| crystal | symmetry | system | method | remark | result |
|---|---|---|---|---|---|
| amorphous Ga2O3 | - | O atom (bonded to 3 Ga; 3.72 Å from the defect) at an O vacancy (charge 0; the missing O was bonded to 3 Ga; nearest metals Ga at 1.4 Å, Ga at 1.5 Å, Ga at 2.3 Å, Ga at 3.3 Å and Ga at 3.3 Å) | HSE06 on r2SCAN geometries | such values missed their lab check; a learned potential made the glass | C_Q(¹⁷O) 7.02 MHz |
| Nb3Al | Pm-3n | free-standing 0.63 nm diameter [111] nanowire, 16 atoms per repeat, as Al4Nb12, 300 K, current along the wire | PBEsol on rescaled r2SCAN geometries | not checked against measurements; partly reconstructed from the ideal cut; functionals differ widely on its moments; its moments gain little, and may vanish with more k-points | ballistic conductance at E − E_F = -0.2 eV 1.62 G₀; ballistic conductance at E − E_F = -0.1 eV 1.07 G₀; ballistic conductance at E − E_F = +0.1 eV 1.25 G₀; ballistic conductance at E − E_F = +0.2 eV 1.74 G₀ |
| t-ZrO2 (110) slab in vacuum (P42/nmc, 6 cation layers) | - | indices for (a, b, c) = (3.6, 3.6, 5.2) Å, 2 H2O(ads) per 26 Å² on each side | r2SCAN on r2SCAN+rVV10 geometries | the same calculation in r2SCAN+rVV10 missed its lab check; the bare film is only metastable | reaction energy per H2O taken up by the bare film (negative if exothermic) -1.758 eV |
| indium zinc oxide (amorphous, 5 In per 1 Zn) | - | O atom (bonded to 4 In at 2.10 to 2.27 Å), no defects, quench #7 | LAK on r2SCAN geometries | such values missed their lab check; a learned potential made the glass | C_Q(¹⁷O) 1.81 MHz |
| diamond cubic Si | - | interstitial Al atom (Al_i), defect charge +2, spin moment 1 μ_B, 1×10²⁰ defects per cm³, 300 K, BTE-RTA, phonon-electron scattering not included | HSE06 (partly with r2SCAN force constants) + T-matrix and Boltzmann transport | the same calculation in r2SCAN missed its lab check on dopants that give free carriers; leaves out scattering by the defect's spin or reorientation | vibrational frequency below which modes carry 50% of the phonon heat flux 1.7 THz; MFP below which phonons contribute 50% of the lattice thermal conductivity 1500 nm |
| Ru(cymene)(chd) adsorbed on Ru(10-15) precovered with 11.8 H per nm² | - | 1.69 nm² cell, chd: 1,3-cyclohexadiene, cymene: p-cymene | r2SCAN+rVV10//rev-vdW-DF2 | the same calculation in rev-vdW-DF2 missed its lab check on clean surfaces; an adsorbate's ring lies on the surface, and has nearly left its metal; an adsorbed state may be short-lived; it may split as it lands | energy of adsorption (negative = exothermic) -4.18 eV; weakening of adsorption relative to the clean surface (positive if weaker) 2.22 eV |
| an O vacancy with added 2 H near the interface of amorphous HfO2 on amorphous SiO2 | - | 5.5 Å into the amorphous HfO2 from interface 1 | HSE06 | one site in one model; not checked against measurements | −ΔE for the capture of 2 free H atoms, with q = +1 before and after capture 4.46 eV; −ΔE for the capture of 2 free H atoms, with q = 0 before and after capture 6.34 eV; binding energy of 2 H relative to free atoms (positive = bound), with the Fermi level at the conduction band minimum of amorphous HfO2 6.34 eV |
| abstraction RhH(CO)4(g) + NH2(g) → Rh(CO)4(g) + NH3(g) | - | - | ωB97X-D3(BJ) | - | ΔS_rxn at 298 K and 1 bar 3.6 J/(mol K); ZPE contribution to the enthalpy of reaction 15.9 kJ/mol |
| an O vacancy in amorphous Ga-Zn oxide (Ga:Zn = 1:5) | - | 28 sampled sites that can trap electrons, Fermi level at the conduction band minimum | HSE06 (relaxed in HSE06) | a learned potential made the glass; not checked against measurements | share of sites most stable in charge state +2 14 % |
| θ-Al2O3 | No. 12 | N-H pair (N_O–H_i), charge +1, spin 1/2, on the O site with 3 Al at a mean 1.79 Å, about C1 symmetry, nucleus: O with 3 Al at 1.75 to 1.87 Å, 2.9 Å from the atom with the most spin | r2SCAN on HSE06 geometries | this charge is never the stable one; in a test radical the isotropic part was over 25% off the all-electron value | ¹⁷O A_iso -4.60 MHz; anisotropic ¹⁷O hyperfine coupling constant b (A∥ = a + 2b) -4.31 MHz |
| indium zinc oxide (amorphous, 1 In per 5 Zn) | - | Zn atom (bonded to 4 O; 3.16 Å from the defect) at interstitial H (charge +1; as a hydroxyl; nearest metals Zn at 2.2 Å, Zn at 2.4 Å, Zn at 2.4 Å, Zn at 2.7 Å and In at 2.7 Å) | r2SCAN | not checked against measurements; a learned potential made the glass; includes a lasting rearrangement of the glass; without the cell's charged background, about 0.2 eV higher per unit of positive charge; with the core hole its sign may differ | initial-state Zn 1s core-level binding energy shift relative to the Zn average in the defect-free film -0.14 eV; change in the atom's initial-state Zn 1s binding energy on introducing the defect 0.12 eV |
| rutile (TiO2) | - | O monovacancy (VO), μ_tot(q = +2) = 0 μB, μ_tot(q = +1) = 1 μB | HISS | depends on the cell's size; from an extrapolated curve; such values missed their lab check | ΔE_rel at q = +1, initial geometry q = +2 1.11 eV; S_HR in charge state +1, from the geometry of charge state +2 21 |
| perovskite SrTiO3 with 4 Na for Sr and 4 Nb for Ti in 8 formula units | - | one quasi-random cell, stress-free, space group P1 | DD-PBE0 on r2SCAN+rVV10 geometries | not checked against measurements | calculated electronic band gap 3.43 eV |
| Cu | No. 225 | (100) cleavage through a layer of substitutional Hf on Cu sites, 1 Hf per 4 primitive in-plane unit cells (planar density 3.92 × 10¹⁴ cm⁻²), electrically neutral cell, fracture plane between layers initially 1.79 Å apart | r2SCAN | not checked against measurements | Griffith work of fracture after relaxation (both fracture surfaces together) 3.44 J m⁻² |
| monoclinic HfO2 | No. 14 | N-Sc pair (NO–ScHf), charge +1, spin 1/2, on the O site with 3 Hf at a mean 2.08 Å, about C1 symmetry, nucleus: N with 1 O at 1.39 Å, 1 Sc at 2.13 Å and 1 Hf at 2.22 Å, part of the defect and with the most spin | HSE06 | - | smallest-magnitude principal value of the ¹⁴N hyperfine tensor -6.11 MHz; intermediate-magnitude principal value of the ¹⁴N hyperfine tensor -8.62 MHz; ¹⁴N HFC tensor principal value of greatest magnitude 114 MHz; core polarisation term of the ¹⁴N isotropic HFCC -40.4 MHz |
| TiN(100) (clean surface) | - | N atom (in C6H14N; bonded to 2 C, and to Ti of the surface) of the adsorbed product of the step SiH3(NiPr2) → SiH3* + NiPr2*, 0.86 nm⁻² coverage | r2SCAN on r2SCAN+rVV10 geometries | the product may have lower forms | ground-state QTAIM charge of N -1.19 e; N Bader charge (core-hole state, incl. hole charge) -1.17 e; number of electrons gained by the adsorbate on core-hole formation from Bader analysis, which overestimates the charge transfer 0.56 |
| near-interface P_Si in the SiO2/Si3N4 system | - | at a depth of 0.9 Å in amorphous SiO2 from interface 2, with 1 N and 3 O nearest neighbors | HSE06 | one site in one model; this method missed its lab check | disproportionation energy U_eff for 2 D^q → D^(q+1) + D^(q−1), q = 0 -0.37 eV |
| bare (110)-oriented RuO2 surface | - | ordered monolayer of the carboxylic acid C19H38O2 (R-COOH → RCOO* + H*, R = octadecyl, H* on a surface anion), molecules packed at 3.4 per nm², 2 to a cell | r2SCAN+rVV10 on rev-vdW-DF2 geometries | not checked against measurements; r2SCAN+rVV10's magnetism here may be an artefact; without spin, though the layer may be magnetic | monolayer formation energy per molecule from the uncoated substrate and the vapor (negative values favorable) -3.99 eV |
| saddle-point configuration for an inward Si hop at the Pd(111) surface | - | 1.7 Si nm⁻², linking the most stable surface site with the most stable site at a depth of 2.15–4.3 Å | rev-vdW-DF2 | the saddle leads to a state with a displaced host atom | vertical offset of Si above the highest atoms of the clean substrate -0.91 Å; d_min(Si–Pd) 2.22 Å; QTAIM charge of Si 1.56 e |
| hexagonal La2O3 | P-3m1 | Co on La's site, in the growth that favours it most, with chemical potentials relative to the elements of -2.03 eV for Co and -7.53 eV for La | r2SCAN with HSE06 band edges | not checked against measurements | formation energy E_f of the defect with charge -2 for a Fermi level at the top of the valence band 7.86 eV; formation energy E_f of the defect with charge -3 for a Fermi level at the top of the valence band 12.68 eV; formation energy ΔE_f with the Fermi level at the center of the bandgap 1.35 eV |
| reaction SiH3CH3* → SiH2CH3* + H* on Si-terminated PtSi(011) (axes b < a < c) precovered with 3.8 CH2CHCH2 per nm² | - | slab cell with a surface area of 1.58 nm² | r2SCAN+rVV10//rev-vdW-DF2 | the same calculation in rev-vdW-DF2 missed its lab check on clean surfaces' barriers | forward barrier E_a,fwd, referenced to the adsorbed reactant 0.91 eV; reverse activation barrier from the separately adsorbed products 1.36 eV; E_TS − E(gas-phase reactant) 0.52 eV; transition-state destabilization relative to the clean surface, both energies referenced to the gas (positive = less stable) 0.62 eV |
| a shorted capacitor of tetragonal (P42/nmc) HfO2 (100) between O-ended RuO2(100) electrodes | - | 8 cation planes thick, clamped to the polar phase's lattice, pseudocubic indices, fourfold axis in the plane along the polar phase's long axis, rutile RuO2 strained to fit the film, abrupt single-domain model | LDA on r2SCAN+rVV10 geometries | not checked against measurements; the film's middle turned polar; an electrode reconstructed; an energy is sensitive to spin; an electrode reconstructed in the reference capacitor | energy relative to the same capacitor with the film in the polar phase -44 meV per formula unit |
| an O vacancy in amorphous In-Ga-Zn oxide (In:Ga:Zn = 1:1:4) | - | mean over 4 sites with 1 In + 1 Ga + 1 Zn around the O site | HSE06 | a learned potential made the glass; not checked against measurements; the RPA puts such levels lower in energy; some of its traps are shallow in r2SCAN, and may ionise in a larger cell | depth of the ε(+2/0) transition level below the CBM, after any downhill hop at each charge -0.12 eV |
| Pmc21 MgZnO2 doped with 2.6×10^21 cm^-3 Sn on Mg sites (12.5% substitution) | - | periodically doped ordered alloy, neutral impurities, r2SCAN cell parameters from before doping, excluding SOC | TASK on r2SCAN geometries | not checked against measurements; the host is distorted throughout the cell | shift caused by doping in the lowest of the levels split from the top of the valence band -0.275 eV; spectral weight carried by the lowest component of the split valence band maximum 41 %; valence band edge shift due to doping (second split component from the bottom) 0.141 eV; spectral weight of the second-lowest sublevel of the split valence band edge 41 % |
| Ge4SeS3 | No. 2 | C replacing Ge (CGe), chemically ordered alloy, 2i position bonded to 2 sulfur and 1 selenium atoms at 2.47 Å on average, referenced to the pure elemental phases | r2SCAN+rVV10 with HSE06 band edges | not checked against measurements | formation energy ΔE_f with the Fermi level at the center of the bandgap 3.95 eV; stable charge state q at midgap E_F 0.00 e |
| MoP | No. 187 | interstitial B (B_i) diffusion, along the slowest direction, in the (001) plane | RPBE + harmonic transition-state theory on rescaled r2SCAN geometries and vibrations | not checked against measurements; most of the impurity would be trapped at vacancies, so a measured diffusivity would be lower | base-10 logarithm of the diffusivity D (m²/s) at 100 °C -28.1; base-10 logarithm of the diffusivity D (m²/s) at 400 °C -18.5; base-10 logarithm of the diffusivity D (m²/s) at 800 °C -14.1; effective activation energy of diffusivity, −k_B d(ln D)/d(1/T), at 400 °C 1.59 eV; log10 of the diffusion pre-exponential factor D_0 (m²/s) at 400 °C -6.6 |
| NbB2 | No. 191 | interstitial Li (Li_i) diffusion | RPBE on r2SCAN geometries | not checked against measurements | barrier to migration parallel to the (001) plane 0.42 eV; 3D migration barrier 1.39 eV; formation energy of the highest transition state for Li migration, referenced to bulk Li 6.54 eV; relative energy of the true interstitial configuration, referenced to the most stable configuration with the atom on a host site 0.13 eV; direct interstitial hopping barrier (no intermediate substitutional configuration) 0.30 eV |
| interstitial H near the interface of pseudomorphic Ge on Si(001) | - | d = 7.3 Å into Ge from interface 1, 2-fold Ge coordination for q = +1, 1-fold for q = -1 | HSE06 | one site in one model; shallow levels aren't counted | stable charge state at the Ge VBM 1 e; equilibrium defect charge for the Fermi level at E_C of Ge -1 e |
| amorphous Al3O3N | - | reaction Al-O + HCl → Al-Cl + H-O of one molecule with one Al-O bond, at one 1.76 Å bond picked as typical, with the attacked Al bonded to 2 O and 2 N, and the leaving O to 3 Al at angles of 93° and 137° to the bond | PBE0-D3(BJ) on r2SCAN+rVV10 geometries | not checked against measurements; a learned potential made the glass; the search is unsure in glasses with a metal | E(pre-reaction complex) − E(empty glass) − E(free molecule) 3.29 eV |
| trigonal LiNbO3 | - | Sc replacing Nb (ScNb), chemical potentials referenced to the elemental phases | r2SCAN with HSE06 band edges | not checked against measurements | formation energy ΔE_f with the Fermi level at the center of the bandgap 0.90 eV; stable charge state q at midgap E_F -2 e |
| Si–C bond cleavage by aqueous F⁻ in the low-k organosilicate cluster model Si(OH)3-CH3 | - | dissociative (D) path, alternative to the lowest located, +4 explicit H2O, 1 M etchant | r2SCAN-D4/SMD//B3LYP-D4 | this method missed its lab check; rough, as a constrained structure stands in for a saddle | largest free energy barrier at 25 °C measured from the reactants or any preceding minimum 172.3 kJ/mol |
| H interstitial adjacent to the In-terminated InAs(001)/HfO2 interface | - | 0.8 Å into the amorphous HfO2 from interface 1, the upper cation-terminated (001) face of InAs against HfO2, bonded to 1 O at charge +1, bonded to 1 Hf + 1 In at charge -1 | TASK | one site in one model; one charge is only metastable; the same calculation in HSE06 missed its lab check | trap energy E_T − E_V for the +1/-1 transition, with respect to the InAs valence band 1.28 eV |